Simulation summary

Formula	Space group	System	Method	Remark	Result
Rb$_{2}$SbF$_{5}$	Cmcm, orthorhombic	Ge on the Sb site (Ge$_{Sb}$), 1 in 4	DFT (PBEsol)	-	net magnetic moment of the simulation cell (spin only) 1 Bohr magnetons; largest atomic spin magnetic moment 0.179 Bohr magnetons
MnTe$_{2}$S$_{6}$	C2/m, monoclinic	neutral S monovacancy (V$_{S}$) (next to 1 Mn), 27-atom cell	r2SCAN+rVV10	-	net magnetic moment of the simulation cell (spin only) 9 Bohr magnetons; largest atomic spin magnetic moment 3.698 Bohr magnetons
L12 Pt$_{3}$Mn	-	Al on the Pt site (Al$_{Pt}$), 1 in 24	r2SCAN meta-GGA	doubtful	net magnetic moment of the simulation cell (spin only) 35.1 Bohr magnetons
Sr8AuP5	I-4	neutral Sr vacancy (site 1 of 2), 28-atom cell	MS1	-	net magnetic moment of the simulation cell (spin only) 2 Bohr magnetons; largest atomic spin magnetic moment 0.244 Bohr magnetons
TlNa$_{2}$SbI$_{6}$	R3, rhombohedral	neutral Na monovacancy (V$_{Na}$) (site 1 of 2), 30-atom cell	DFT (PBEsol)	doubtful: the moment doesn't fit the electron count, so bands are partly filled on this k-mesh	net magnetic moment of the simulation cell (spin only) 0.555 Bohr magnetons; largest atomic spin magnetic moment 0.092 Bohr magnetons
2H-WTe$_{2}$	-	As on the W site (As$_{W}$), 1 in 8	rVV10	doubtful	net magnetic moment of the simulation cell (spin only) 0.333 Bohr magnetons; largest atomic spin magnetic moment 0.077 Bohr magnetons
rhombohedral Al$_{3}$NdB$_{4}$O$_{12}$	-	neutral B monovacancy (V$_{B}$) (site 1 of 2), 40-atom cell	DFT (PBEsol)	doubtful	net magnetic moment of the simulation cell (spin only) 8.209 Bohr magnetons; largest atomic spin magnetic moment 2.742 Bohr magnetons
ilmenite SnCdO$_{3}$	R$\bar{3}$, rhombohedral	C on the O site (C$_{O}$), 1 in 24	r2SCAN meta-GGA	-	net magnetic moment of the simulation cell (spin only) 2 Bohr magnetons
ZnB2C8N8 (zinc tetracyanidoborate)	-	neutral V_C (site 2 of 2) in a sheet, calculated in a cell of 19 atoms	DFT (PBEsol)	-	net magnetic moment of the simulation cell (spin only) 2 Bohr magnetons
delafossite GaCuO$_{2}$	R$\bar{3}$m, rhombohedral	Hg on the Ga site (Hg$_{Ga}$), 14.3% Hg	r2SCAN meta-GGA	-	net magnetic moment of the simulation cell (spin only) 1 Bohr magnetons; largest atomic spin magnetic moment 0.130 Bohr magnetons
Al$_{4}$CoRhRu$_{2}$	R3m, rhombohedral	Cu on the Ru site (Cu$_{Ru}$) (8-fold site), 1 in 8	AM05	doubtful	net magnetic moment of the simulation cell (spin only) 0.169 Bohr magnetons
wolframite-type MoNiO$_{4}$	P2/c, monoclinic	Sn on the Ni site (Sn$_{Ni}$), 1 in 4	DFT (PBEsol)	not the ground state	net magnetic moment of the simulation cell (spin only) 4 Bohr magnetons; largest atomic spin magnetic moment 1.278 Bohr magnetons
NiMg$_{3}$O$_{4}$	Pm$\bar{3}$m, cubic	Pd on the Ni site (Pd$_{Ni}$), 1 in 8	r2SCAN+rVV10	-	net magnetic moment of the simulation cell (spin only) 0.000 Bohr magnetons; largest atomic spin magnetic moment 1.571 Bohr magnetons
Tl2LiSbCl6	C2/m	Ge_Sb, substituted fraction x = 1/4	r2SCAN meta-GGA	-	net magnetic moment of the simulation cell (spin only) 1 Bohr magnetons; largest atomic spin magnetic moment 0.284 Bohr magnetons
YBr$_{3}$	-	neutral Br monovacancy (V$_{Br}$) in a sheet, 32-atom cell	r2SCAN+rVV10	-	net magnetic moment of the simulation cell (spin only) 1 Bohr magnetons
Y$_{2}$OS$_{2}$	P2$_{1}$/c, monoclinic	I on the S site (I$_{S}$) (5-fold site), 1 in 16	r2SCAN+rVV10	-	net magnetic moment of the simulation cell (spin only) 0.999 Bohr magnetons; largest atomic spin magnetic moment 0.049 Bohr magnetons
beta-GaS	-	Zr on the Ga site (Zr$_{Ga}$), 1 in 16	mTASK	-	net magnetic moment of the simulation cell (spin only) 1 Bohr magnetons; largest atomic spin magnetic moment 0.615 Bohr magnetons
Ga$_{6}$PAs$_{2}$Sb$_{3}$	Cm, monoclinic	neutral Ga monovacancy (V$_{Ga}$) (next to 2 As and 2 Sb), 36-atom cell	r2SCAN+rVV10	doubtful	net magnetic moment of the simulation cell (spin only) 0.000 Bohr magnetons; largest atomic spin magnetic moment 0.000 Bohr magnetons
InLaF$_{6}$	Fm$\bar{3}$m, cubic	neutral H interstitial defect (H$_{i}$), 32-atom cell	r2SCAN+D3(BJ)	-	net magnetic moment of the simulation cell (spin only) 1 Bohr magnetons; largest atomic spin magnetic moment 0.912 Bohr magnetons
zinc blende HgSe	F$\bar{4}$3m, cubic	Ni on the Hg site (Ni$_{Hg}$), 1 in 16	HSE06 hybrid DFT	doubtful: a hybrid seldom loses a moment, so this one has probably kept a false state from its start	net magnetic moment of the simulation cell (spin only) 0.000 Bohr magnetons; largest atomic spin magnetic moment 0.000 Bohr magnetons
Ta$_{6}$BaO$_{16}$	Amm2, orthorhombic	Ru on the Ta site (Ru$_{Ta}$) (site 4 of 4), 8.33% Ru	DFT (PBEsol)	-	net magnetic moment of the simulation cell (spin only) 3 Bohr magnetons; largest atomic spin magnetic moment 1.472 Bohr magnetons
GaScY$_{6}$N$_{8}$	P2/m, monoclinic	neutral Y monovacancy (V$_{Y}$) (site 3 of 4), 32-atom cell	r2SCAN meta-GGA	doubtful: the moment doesn't fit the electron count, so bands are partly filled on this k-mesh	net magnetic moment of the simulation cell (spin only) 1.949 Bohr magnetons; largest atomic spin magnetic moment 0.396 Bohr magnetons
Sc2FePt	Fm-3m	neutral Fe vacancy, 32-atom cell	HSE12s	doubtful	net magnetic moment of the simulation cell (spin only) 11.02 Bohr magnetons
Ru$_{2}$Cl$_{5}$I	Amm2, orthorhombic	Mn on the Ru site (Mn$_{Ru}$), 1 in 8	rVV10	doubtful	net magnetic moment of the simulation cell (spin only) 2.245 Bohr magnetons
NiPdSr$_{6}$	P$\bar{3}$1c, trigonal	neutral Sr monovacancy (V$_{Sr}$), 32-atom cell	optB88-vdW	doubtful	net magnetic moment of the simulation cell (spin only) 0.002 Bohr magnetons
MnMg$_{2}$CaSe$_{4}$	Fmmm, orthorhombic	neutral Ca monovacancy (V$_{Ca}$), 32-atom cell	r2SCAN meta-GGA	-	net magnetic moment of the simulation cell (spin only) 0.000 Bohr magnetons; largest atomic spin magnetic moment 4.426 Bohr magnetons
SrZnB2O5	C2	neutral B interstitial, 27-atom cell	DFT (PBEsol)	-	net magnetic moment of the simulation cell (spin only) 1 Bohr magnetons; largest atomic spin magnetic moment 0.134 Bohr magnetons
Sr2ZrMnO6	Fm-3m	F substituting for O, 1 in 24	DFT (PBEsol)	not the ground state	net magnetic moment of the simulation cell (spin only) 11 Bohr magnetons; largest atomic spin magnetic moment 2.325 Bohr magnetons
In$_{2}$S$_{3}$	R$\bar{3}$c, rhombohedral	Nb on the In site (Nb$_{In}$), 1 in 12	r2SCAN meta-GGA	doubtful: the moment doesn't fit the electron count, so bands are partly filled on this k-mesh	net magnetic moment of the simulation cell (spin only) 1.881 Bohr magnetons; largest atomic spin magnetic moment 1.162 Bohr magnetons
Zr$_{2}$CuNaF$_{11}$	P$\bar{1}$, triclinic	neutral Zr self-interstitial (Zr$_{i}$), 30-atom cell	DFT (PBEsol)	-	net magnetic moment of the simulation cell (spin only) 0.000 Bohr magnetons; largest atomic spin magnetic moment 0.000 Bohr magnetons
Zn$_{3}$MgO$_{4}$	Pmc2$_{1}$, orthorhombic	N on the O site (N$_{O}$) (site 1 of 4), 12.5% N	r2SCAN+D3(BJ)-ATM	-	net magnetic moment of the simulation cell (spin only) 1 Bohr magnetons; largest atomic spin magnetic moment 0.633 Bohr magnetons
Mg$_{2}$GeSi$_{2}$O$_{8}$	C2/m, monoclinic	neutral Mg monovacancy (V$_{Mg}$), 26-atom cell	HLE17	-	net magnetic moment of the simulation cell (spin only) 2 Bohr magnetons; largest atomic spin magnetic moment 0.786 Bohr magnetons